(H₃O)Al(H₅O₂)F₅·2H₂O (Pc, monoclinic) | r2SCAN meta-GGA | index of refraction for b-polarized light 1.400 | index of refraction (polarization at polar angle 78° from z, azimuth 0° from x) 1.420 | index of refraction (polarization at polar angle 12° from z, azimuth 180° from x) 1.442